DFT results

Q: What does EAM (force field) give for Au3Cu5 (Cmmm) (at 9 GPa)?
A: The volume per atom is 12.9 Å³/atom.

Q: What does HISS give for NiAs-type ScTe (P6_3/mmc) (uniaxial strain ∥ [1-100]: -2%)?
A: The density of states within about 0.2 eV of the Fermi energy is 0.465 states/eV per atom, the mean carrier speed at the Fermi energy is 5.107 10⁵ m/s and the uniaxial stress (+ tensile, − compressive) is -1.493 GPa.

Q: What does WC give for BaCdAg2Zn (F222)?
A: The density of states within about 0.2 eV of the Fermi energy is 0.493 states/eV per atom.

Q: What does PBEsol+DMFT give for Pd2AuIn (P4/mmm)?
A: The theoretical energy band gap is 0.00 eV.